Within DFT (r2SCAN), an O atom (bonded to 1 In, 1 Ga and 1 Zn; 2.52 Å from the defect) at interstitial H (charge -1; as H on metal; nearest metals In at 1.8 Å, Zn at 2.0 Å, Zn at 2.5 Å, Ga at 3.2 Å and Zn at 3.2 Å) in amorphous InGaZnO4 (cooled at 270 K/ps) (remark: such values missed their lab check; a learned potential made the glass; usually not the lowest form at this charge; includes a lasting rearrangement of the glass) is found to have an oxygen-17 quadrupolar coupling C_Q of 6.19 MHz and a ηQ of 0.14.